LuFeSi (P4/nmm)
functional: HISS
density of states within about 0.2 eV of the Fermi energy: 0.476 states/eV per atom

orthorhombic AgCuPt$_2$Mn$_4$ (#21)
functional: DFT-PBEsol
density of states within about 0.2 eV of the Fermi energy: 0.425 states/eV per atom
DOS spin polarization near E$_F$: -0.37 %
maximum atom-resolved spin moment: 3.464 μB

monoclinic PdFe$_3$ (#10)
functional: BEEF-vdW
density of states within about 0.2 eV of the Fermi energy: 0.775 states/eV per atom
mean Fermi velocity ⟨v$_F$⟩: 3.414 10⁵ m/s
DOS spin polarization near E$_F$: -65.39 %
maximum atom-resolved spin moment: 2.775 μB

NbNi5 (C2/m)
functional: vdW-DF-cx
density of states within about 0.2 eV of the Fermi energy: 0.839 states/eV per atom

tetragonal CoV$_2$ (#140), in the unit cell of Nb$_2$Co
functional: SG4
density of states within about 0.2 eV of the Fermi energy: 1.542 states/eV per atom

tetragonal Al$_8$Ir (#139), biaxially strained by -2.25% in the (110) plane, cell otherwise fixed
functional: DFT-HSE06
density of states within about 0.2 eV of the Fermi energy: 0.363 states/eV per atom
strain energy: 13.81 meV per atom
⟨σ$_∥$⟩ (tension positive): -6.898 GPa

trigonal Al$_2$CrNb$_3$C$_2$ (#156)
functional: rSCAN
density of states within about 0.2 eV of the Fermi energy: 0.400 states/eV per atom

orthorhombic Ce$_2$N$_2$Cl$_5$ (#65)
functional: DFT-PBEsol
density of states within about 0.2 eV of the Fermi energy: 1.097 states/eV per atom

orthorhombic Ga$_3$PtY$_4$ (#44), at 0.5 gigapascals
functional: DFT-PBEsol
density of states within about 0.2 eV of the Fermi energy: 0.750 states/eV per atom

fluorite-type LaH$_2$ (#225)
functional: r²SCAN-L
density of states within about 0.2 eV of the Fermi energy: 0.321 states/eV per atom
mean Fermi velocity ⟨v$_F$⟩: 5.028 10⁵ m/s

hexagonal GaNiZr (#189)
functional: SCAN
density of states within about 0.2 eV of the Fermi energy: 0.339 states/eV per atom

hexagonal GaRe$_2$C (#194), at 10 gigapascals
functional: TASK
density of states within about 0.2 eV of the Fermi energy: 0.694 states/eV per atom